When the reaction O-H* + HfCp2Me2 → O-Hf(C5H5)2Me* + CH4 (HfCp2Me2 = bis(cyclopentadienyl)dimethylhafnium) at a full inhibitor layer of butylphosphonic acid (bound by BuPO3H2 + OH* → PC4H10O3* + H2O; 3.4 per nm²) on amorphous SiO₂ with 4.1 OH/nm² (1.45 nm² cell, gas at 10 Pa) is calculated with transition-state theory on optB88-vdW//r2SCAN+rVV10 (remark: not checked against measurements; from a constrained structure, not a true saddle; one patch of a glass that a learned potential made; the slab has a lower form; with estimated vibrations), the log10 of the rate constant of the reaction from the adsorbed state in s⁻¹ (250 °C) is -19.5.

When an O atom (bonded to 3 Ga; 3.61 Å from the defect) at interstitial H (charge -1; as a hydroxyl; nearest metals Ga at 2.5 Å, Ga at 2.6 Å, Ga at 2.6 Å, Ga at 2.7 Å and Ga at 3.0 Å) in amorphous Ga2O3 is calculated with HSE06 on r2SCAN geometries (remark: such values missed their lab check; a learned potential made the glass; metals trap two of the electrons, and in HSE06 such forms are almost never as stable as charge +1), the quadrupole coupling C_Q of ¹⁷O is 4.62 MHz.

We ran RPBE on TiN [Fm-3m] (in compression along [111], other stresses relaxed) (remark: not checked against measurements) and found that its ideal compressive strength (first peak of the true stress) is 66.1 GPa and its engineering compressive strain at the peak stress is 19.3 %.

We ran rev-vdW-DF2//r2SCAN+rVV10 on the ligand transfer Cl* + HCOOH → HCOO* + HCl, which hands HCOO to a top Cu atom (originally bonded to 4 Cl) on CuCl₂ (001) (1.67 nm² cell) (remark: r2SCAN+rVV10 missed its lab check on barriers; a lower magnetic state may exist; its electronic state is in doubt; the saddle may be that of another motion) and found that its activation barrier (from the adsorbed state) is 1.81 eV, its transition-state energy (relative to the separated reactants) is 1.61 eV, its reverse barrier (from the adsorbed products) is 1.05 eV and its overall barrier (largest rise from any state to a later one, desorption included) is 1.81 eV.

When Co on free-standing 1L h-BN with a V_B under +4% biaxial strain (tensile) is calculated with rev-vdW-DF2 on r2SCAN+rVV10 geometries (remark: the same calculation in r2SCAN+rVV10 missed its lab check), the binding energy (at its deepest site, against the free atom, positive if bound) is 8.65 eV and the energy relative to an adatom on the pristine sheet (at its deepest site) is -7.94 eV.

When CH₃CH₂NHCH₃* on Ru(0001) is calculated with rev-vdW-DF2 (remark: this method missed its lab check on binding energies), the harmonic free energy of adsorption at 10 Pa (200 °C) is -0.10 eV, the harmonic free energy of adsorption at 10 Pa (300 °C) is 0.17 eV and the harmonic free energy of adsorption at 10 Pa (400 °C) is 0.43 eV.

When the reaction SiH3I* → SiH3* + I* on Co/Si-terminated CoSi(100) is calculated with harmonic transition-state theory on r2SCAN+rVV10//rev-vdW-DF2 (remark: the same calculation in rev-vdW-DF2 missed its lab check on barriers; it probably has a faster way to split; the slab's lower magnetic state isn't used), the log10 of the forward rate constant in s⁻¹ (200 °C) is 9.2, the log10 of the forward rate constant in s⁻¹ (300 °C) is 9.8, the log10 of the forward rate constant in s⁻¹ (400 °C) is 10.2, the log10 of the backward rate constant in s⁻¹ (300 °C, per site at unit coverages) is 8.0 and the log10 of the reaction probability per collision from the gas (300 °C) is 0.0.

We ran LAK ΔSCF on r2SCAN geometries on an In atom (neighbours O at 2.05, 2.06, 2.19, 2.25 and 2.31 Å; nearest metal In at 3.20 Å; 2.76 Å from the defect) at interstitial H (charge +1; as a hydroxyl; nearest metals In at 2.8 Å, In at 2.8 Å, Ga at 2.8 Å, In at 2.9 Å and Ga at 2.9 Å) in amorphous InGaZnO4 of low density (4.75 g/cm³) (remark: not checked against measurements; a learned potential made the glass; without the cell's charged background, about 0.2 eV higher per unit of positive charge) and found that its core-level In 3d binding-energy shift (relative to its element's mean in the defect-free film) is 0.64 eV.

When H at an interstitial site in amorphous In-Ga oxide (In:Ga = 3:1 at. ratio) (charge -1, with H bonded to In at 1.82 Å, In at 1.94 Å, and 2.36 Å from the nearest O) is calculated with r2SCAN (remark: a learned potential made the glass; this method's wavenumbers just missed their lab check), the highest harmonic wavenumber of H is 1653 cm-1 and the Bader charge of H is -0.43 e.

We ran rev-vdW-DF2 on cyclo[CH₂CH₂CH₂CHCH] adsorbed on MoSi₂(112), tetragonal polymorph, Si-terminated and found that its zero-point energy change on adsorption is 0.05 eV, its net Bader charge on the adsorbate is -1.14 e, its work function change on adsorption (one adsorbate per 1.24 nm²) is -0.36 eV and its highest harmonic wavenumber of the adsorbate is 2992 cm-1.

When an adsorbed Ir3 cluster on fully passivated Si(100)-(2×1) with one Si–NH₂ and one Si–H bond per dimer and every NH₂ on the same side of the dimer row (lowest form found, including any reaction with the surface) is calculated with r2SCAN+rVV10 (remark: this method missed its lab check; an atom lies within the surface; may include a change of the surface itself; it reacts with the surface, and a lower structure may well be missing), the binding energy per atom against isolated adatoms (positive if bound) is 0.39 eV.

We ran r2SCAN on interstitial O in C [Fd-3m] (charge 0, C2 symmetry, local vibrational mode: the 2nd highest of 2 found about its light atoms, mostly of atoms other than the defect's O) and found that its share of the mode's kinetic energy (on a C 1.27 Å from the defect's O) is 0.36, its share of the mode's kinetic energy (on a C 1.26 Å from the defect's O) is 0.35 and its share of the mode's kinetic energy (on the defect's O) is 0.04.

We ran HISS on an N dangling bond (backed by two Ga and one Al) near the interface of Si₃N₄ on the polar faces of Al₀.₂₅Ga₀.₇₅N (1.0 Å into the Al0.25Ga0.75N from interface 2, the N face, (000-1), of Al0.25Ga0.75N against Si3N4, total charge +1, reaction: N-H + H on an anion → bare N + H2) (remark: one path at one site in one model; the bonds that change differ from those named; the H2 is bound to the site; a doubtful saddle; no saddle lies above both ends; more than one step, with one saddle converged; the path dips below its start; a lower spin state wasn't relaxed; not checked against measurements) and found that its forward barrier is 5.09 eV.

When an F atom (bonded to C; one of 6 alike) of intact adsorbed hexafluorobutadiene on bare Co(0001) (coverage 1.19 per nm²) is calculated with r2SCAN+rVV10, the bond length F-C is 1.35 Å and the height above the adsorbate-free surface's top heavy atom is 2.9 Å.

We ran r2SCAN-D4//ωB97X-D3(BJ) on dissociative electron attachment to gas-phase GaF₂(NH₂) forming NH₂⁻ and GaF₂ (remark: not checked against measurements) and found that its thermochemical threshold energy at 0 K is 2.94 eV.

When substitutional sulfur on the oxygen site in baddeleyite-type hafnium oxide (on the O site with 3 Hf neighbours at a mean 2.08 Å, net spin 0 μB at charge +4 and 1 μB at charge +3, in a metastable form at charge +3) is calculated with DD-r2SCAN (remark: it has rearranged away from the named sites; the same atoms are lower as another defect; a lower electronic state was found; one charge is never the lowest (negative U); the host also self-traps holes; such barriers missed their lab check, and real ones can be far lower), the classical capture barrier from the configuration-coordinate curves (hole capture at charge +3) is 0.02 eV and the Marcus capture barrier (hole capture at charge +3) is 0.00 eV.

When an O atom (bonded to 2 In and 2 Zn; 2.72 Å from the defect) at an O vacancy holding one H (charge +1; as H on metal; the missing O was bonded to 2 In and 2 Zn; nearest metals Zn at 1.9 Å, In at 2.1 Å, In at 2.3 Å, Zn at 2.9 Å and Zn at 3.5 Å) in non-crystalline In-Zn oxide of metal composition In:Zn = 1:2 is calculated with r2SCAN (remark: such values missed their lab check; a learned potential made the glass), the quadrupole coupling C_Q of ¹⁷O is -1.96 MHz and the field-gradient asymmetry η is 0.85.

When gaseous ZrMe2 (name: dimethylzirconium) is calculated with binary-encounter-Bethe (BEB) theory on Hartree-Fock orbitals with an ωB97M-V threshold (remark: not checked against measurements; Hartree-Fock's electronic state may differ from DFT's; a ground state's spin is unsure), the peak total electron-impact ionization cross section is 12.2 Å² and the electron energy at the peak of the ionization cross section is 62 eV.

We ran B2GP-PLYP-D3(BJ)//ωB97X-D3(BJ) on the gas-phase dissociation MnBr(CO) → MnBr + CO (remark: not checked against measurements; spin-contaminated) and found that its bond dissociation energy at 0 K is 0.29 eV.

When the reaction 2 AlH3(N(CH3)3)(g) + MoO2F2(g) → Mo(s) + 2 AlF(g) + 4/3 N(CH3)3(g) + 2 CO(g) + 6 H2(g) + 1/3 N2(g) is calculated with RPBE//rev-vdW-DF2 (remark: this method missed its lab check, putting depositions too far uphill), the electronic reaction energy is 4.28 eV, the reaction free energy with each gas at 1 bar (200 °C) is -2.11 eV, the reaction free energy with each gas at 1 bar (300 °C) is -3.25 eV and the reaction free energy with each gas at 1 bar (400 °C) is -4.40 eV.

We ran harmonic transition-state theory on r2SCAN+rVV10//rev-vdW-DF2 on the dissociation of adsorbed CCN into adsorbed C2 and N on the Al/Co-terminated CoAl(110) surface (remark: the same calculation in rev-vdW-DF2 missed its lab check on barriers; the slab's lower magnetic state isn't used) and found that its log10 of the forward rate constant in s⁻¹ (200 °C) is -3.3, its log10 of the forward rate constant in s⁻¹ (300 °C) is -0.7 and its log10 of the forward rate constant in s⁻¹ (400 °C) is 1.2.

When the gas-phase dissociation IrCp(CO)(PH3)⁻ → IrCp(CO)⁻ + PH3 is calculated with ωB97M-V//ωB97X-D3(BJ) (remark: not checked against measurements; the ion is at best metastable; a dipole-bound anion wouldn't show in this basis), the dissociation energy at 0 K is 0.69 eV.

When the gas-phase dissociative electron attachment e⁻ + SeMe(CF3) → Se(CF3) + CH3⁻ is calculated with CCSD(T)//ωB97X-D3(BJ) (remark: not checked against measurements), the thermochemical threshold energy at 0 K is 2.75 eV.

We ran r2SCAN+rVV10 on a free-standing (210) film of 16 cation layers cut from rock salt (Fm-3m) MgO (2×1 cell, with 4 H2O taken up on each face per 39 Å² cell) (remark: not checked against measurements) and found that its mean bond length in cation layer 7 (counted from the surface, mean of both faces) is 2.092 Å and its mean bond length in cation layer 8 (counted from the surface, mean of both faces) is 2.094 Å.